Simulation summary

Compound & Space group & Case & Method & Remark & Result \\
\hline
HfO$_2$ in the polar orthorhombic Pca2_1 structure with Gd replacing 3.12% and Sc replacing 3.12% of the cations, charge-balanced by vacancies on 1.56% of the O sites & - & stress-free, one quasi-random Hf30GdScO63 cell & r²SCAN+rVV10 & - & mean Born effective charge of Gd 4.03 e; mean Born effective charge of Hf 5.17 e; mean Born effective charge of Sc 3.81 e; mean Born effective charge of O -2.59 e \\
gaseous CI2 & - & name: diiodomethylene & PBE0-D3(BJ)//ωB97X-D3(BJ) & not checked against measurements & vertical electron affinity 1.99 eV; adiabatic electron affinity 2.31 eV; anion vertical detachment energy 2.49 eV \\
an α-In2Se3-type monolayer of In2Se3 & - & at -1% biaxial strain, relaxed from a polar start, fourfold metal below and sixfold above & HSE06 on r²SCAN+rVV10 geometries & not checked against measurements; another form is lower than the polar one & calculated band gap 1.6 eV \\
t-Hf$_{0.5}$Zr$_{0.5}$O$_2$ (space group P42/nmc) with 6.25% Sc on cation sites, 1.56% compensating V_O and 3.12% uncompensated V_O, each per O site & - & stress-free, one quasi-random Hf15Zr15Sc2O61 cell & DFT-LDA & not checked against measurements & shortest edge of the pseudocubic cell 5.014 Å; middle edge of the pseudocubic cell 5.016 Å; longest edge of the pseudocubic cell 5.081 Å \\
Mn-doped Σ7 (321)[$\bar{1}$11] symmetric tilt grain boundary in fcc Rh & - & one solute atom per 0.81 nm² & r2SCAN meta-GGA & not checked against measurements; the host has moments that may be an artifact & free-surface segregation energy from a substitutional site in bulk Rh (negative if bound) (solute at its most stable site on either fracture surface) -0.57 eV \\
gaseous SrCp & - & name: (cyclopentadienyl)strontium & ωB97X-D3(BJ) & - & zero-point energy 2.272 eV \\
wurtzite zinc oxide & P6$_3$mc, no. 186 & niobium substituting for zinc, charge +3, no free-carrier scattering, 1e20 defects/cm³ & r²SCAN + T-matrix and Boltzmann transport & this method missed its lab check on dopants that give free carriers; the defect's scattering is probably a little low; the change in the bonds probably reaches beyond the atoms calculated & mean phonon-defect scattering rate from the force-constant change alone (1.5 THz) 20 ns⁻¹; mean phonon-defect scattering rate from the force-constant change alone (2 THz) 63 ns⁻¹; mean phonon-defect scattering rate from the force-constant change alone (3 THz) 110 ns⁻¹; mean phonon-defect scattering rate from the force-constant change alone (4 THz) 100 ns⁻¹ \\
gaseous LaBr & - & name: lanthanum monobromide & ωB97M-V//ωB97X-D3(BJ) & not checked against measurements; a ground state's spin is unsure; spin-contaminated & adiabatic ionization energy 5.62 eV; vertical electron affinity 0.85 eV; adiabatic electron affinity 0.94 eV \\
first intermediate in the aqueous cleavage of the P-O bond of PO(OH)2-OSi(OH)3 (a cluster model of phosphosilicate glass) by water & - & 3 further explicit waters, in pure water, associative path; at this point: adduct & B3LYP-D4/C-PCM & - & P-O distance (bond to the leaving group) 1.809 Å \\
non-crystalline SiO$_2$ with 4.1 surface OH groups per square nanometer & - & reaction O-H* + SiMe3(OMe) → O-SiMe3* + MeOH (SiMe3(OMe) = methoxytrimethylsilane), 1.45 nm² cell, gas at 10 Pa & transition-state theory on ωB97M-V//r²SCAN+rVV10 & not checked against measurements; one patch of a glass that a learned potential made; the slab has a lower form & Arrhenius activation energy of desorption of the gaseous product (250 °C) 0.35 eV; log10 of the rate constant of desorption of the gaseous product in s⁻¹ (250 °C) 12.4 \\
non-crystalline In–Ga–Zn oxide with [In]:[Ga]:[Zn] = 1:3:6 & - & O atom (neighbours Ga at 1.86 Å (which has 3 O), Ga at 1.87 Å (4 O), Zn at 1.95 Å (5 O); 3.17 Å from the defect) at an O vacancy (charge +1; the missing O was bonded to 1 In, 1 Ga and 1 Zn; nearest metals Ga at 2.1 Å, In at 2.1 Å, Zn at 2.5 Å, Zn at 3.2 Å and Ga at 3.4 Å) & LAK on r²SCAN geometries & a learned potential made the glass; this form is never the stable one in HSE06 & net s spin on the atom (in its PAW sphere) 0.006 electrons; net p spin on the atom (in its PAW sphere) 0.035 electrons \\
F_O in amorphous In-Ga oxide (In:Ga = 2:1) & - & charge +1, as a fluoride ion, with F bonded to In at 2.13 Å, In at 2.22 Å, In at 2.33 Å & r2SCAN meta-GGA & a learned potential made the glass & highest harmonic wavenumber of the defect's atoms, with the host held 420 cm-1; Bader charge of that F -0.80 e \\
aqueous species OsO$_4$(OH)⁻ & - & trigonal bipyramidal, singlet & ωB97M-V/SMD//B3LYP-D4 with no outer waters & - & intrinsic atomic orbital charge on Os 2.37 e; mean intrinsic atomic orbital charge per oxo ligand -0.67 e; intrinsic atomic orbital charge on the hydroxide ligand -0.69 e; intrinsic atomic orbital charge on the most positive H 0.365 e \\
non-crystalline Al$_2$O$_3$ with 7.2 surface OH groups per square nanometer & - & reaction O-H* + MoOF4 → O-MoOF3* + HF at a full inhibitor layer of (dimethylamino)trimethylsilane (bound by SiMe3(NMe2) + H* → SiC3H9* + C2H7N; 2.7 per nm²), 1.11 nm² cell, gas at 10 Pa & transition-state theory on r²SCAN+rVV10 & not checked against measurements; one patch of a glass that a learned potential made; the slab has a lower form; with estimated vibrations & Arrhenius activation energy of the reaction from the adsorbed state (400 °C) 1.11 eV; log10 of the prefactor of the reaction from the adsorbed state in s⁻¹ (400 °C) 13.2; log10 of the rate constant of the reaction from the adsorbed state in s⁻¹ (400 °C) 5.0; log10 of the reverse rate constant in s⁻¹ (400 °C) 9.4; Arrhenius activation energy of desorption of the gaseous product (400 °C) 0.24 eV; log10 of the prefactor of desorption of the gaseous product in s⁻¹ (400 °C) 14.2 \\
corundum-type gallium oxide & - & molybdenum substituting for gallium, charge +3 & r2SCAN meta-GGA & - & displacement of Mo from the lattice site 0.05 Å \\
diamond cubic Si & Fd-3m & As on Si's site next to interstitial F, charge +1, spin 1/2, about Cs symmetry, nucleus: As with 4 Si at 2.39 to 2.42 Å, part of the defect, 2.4 Å from the atom with the most spin & HSE06 hybrid DFT & this charge is never the stable one; probably depends on the cell's size & quadrupole coupling eQVzz/h of ⁷⁵As -32.9 MHz; field-gradient asymmetry η 0.57; net spin on the atom (in its Voronoi cell) 0.049 electrons; net s spin on the atom (in its PAW sphere) 0.020 electrons; net p spin on the atom (in its PAW sphere) 0.005 electrons; net d spin on the atom (in its PAW sphere) 0.004 electrons \\
C6* chain cleavage to CCCCC* and C* on Ir(111) & - & chain-C6: a chain of bare carbon atoms & rev-vdW-DF2 & this method missed its lab check & activation barrier from the adsorbed reactant 1.43 eV \\
HfO$_2$ in the polar orthorhombic Pca2_1 phase & - & (001) film at -2% biaxial strain, uniform polarization reversal with oxygen crossing the cation planes, through Pbcm & HSE06 on r²SCAN+rVV10 geometries & - & calculated band gap (at the transition state) 5.8 eV \\
2H-molybdenum disulfide & - & aluminum substituting for molybdenum & r²SCAN+rVV10 & - & Bader charge of the Al atom (defect charge -2) 2.39 e; Bader charge of the Al atom (defect charge -3) 2.39 e \\
otherwise H-terminated 4H-SiC(000$\bar{1}$) with bilayer steps & - & reaction SiHCl3(g) → SiCl3* + H* (dissociative adsorption) at two neighbouring atoms of a step's edge (bare Si and bare Si), 2.62 nm² cell & rev-vdW-DF2//r²SCAN+rVV10 & r2SCAN+rVV10 missed its lab check on barriers; a barrierless path may exist; a spin crossing wasn't calculated; a structure isn't fully relaxed; its electronic state is in doubt & activation barrier (from the adsorbed state) -0.01 eV; transition-state energy (relative to the separated reactants) -0.45 eV; reverse barrier 2.64 eV; overall barrier (largest rise from any state to a later one) 0.00 eV \\
Al & Fm-3m & Ti-F pair (Ti on Al's site and F off-centre on a vacant Al site), 108-site supercell, 4.19 Å apart, on lattice sites 2.82 Å apart, sharing no host neighbours, F beside 3 Al & RPBE on rescaled r²SCAN geometries & the same calculation in r2SCAN missed its lab check on indium's pairs in Cu and Ag; takes r2SCAN's k-mesh correction, which is too large for this functional; may include binding to the vacancy beside F; the interaction reaches far, so further shells and periodic images may matter & binding energy (positive if they attract) -0.146 eV \\
trigonal ditungsten carbide & P$\bar{3}$1m, no. 162 & titanium interstitial & r2SCAN meta-GGA & not checked against measurements & solution energy (against bulk Ti) 4.12 eV \\
non-crystalline In–Ga–Zn oxide with [In]:[Ga]:[Zn] = 1:4:1 & - & Ga atom (bonded to 4 O; 3.13 Å from the defect) at an O vacancy (charge 0; the missing O was bonded to 1 In and 2 Ga; nearest metals Ga at 1.3 Å, Ga at 1.7 Å, In at 2.5 Å, Ga at 3.1 Å and Ga at 3.4 Å) & HSE06 on r²SCAN geometries & such values missed their lab check; a learned potential made the glass & quadrupole coupling C_Q of ⁷¹Ga -15.0 MHz \\
gas-phase dissociative electron attachment e⁻ + Ge(OH)(hfac) → Ge(hfac)⁻ + OH & - & hfac: hexafluoroacetylacetonato & B2GP-PLYP-D3(BJ)//ωB97X-D3(BJ) & not checked against measurements; a ground state's spin is unsure & thermochemical threshold energy at 0 K 2.30 eV \\